We ran PW91 on HfSi (Cmmm) and found that its calculated Eg is 0.00 eV.